Calculated properties

Task: estimate the r2SCAN+rVV10 result for BEt3 adsorbed on α-cristobalite SiO2(101) with 4.9 single silanols per nm² (coverage 0.61 per nm², intact) (remark: this method missed its lab check).
Answer: E<sub>ads</sub> (negative for stable adsorption) -0.55 eV

Q: What does RPBE-D3//r2SCAN+rVV10 give for hexafluorobutadiene adsorbed on hydroxylated monoclinic HfO2(-111), with 2.3 terminal OH and 2.3 bridging OH per nm² (coverage 0.76 per nm², intact) (remark: not checked against measurements; a bond of the surface opens)?
A: The E<sub>ads</sub> (negative for stable adsorption) is -0.37 eV.

Q: What does r2SCAN+rVV10 give for CH4 adsorbed on Si(100)-(2×1), with one NH2 and one H on each dimer, and every NH2 on the same side of the row (coverage 0.85 per nm², intact) (remark: not checked against measurements)?
A: The E<sub>ads</sub> (negative for stable adsorption) is -0.13 eV.

Q: What does HSE06-D3//r2SCAN+rVV10 give for C<sub>2</sub>H<sub>2</sub>/hydroxylated α-Al<sub>2</sub>O<sub>3</sub>(0001), bridging OH density 15.3 nm⁻² (molecularly adsorbed at 0.73 per nm²) (remark: not checked against measurements)?
A: The E<sub>ads</sub> (negative for stable adsorption) is -0.38 eV.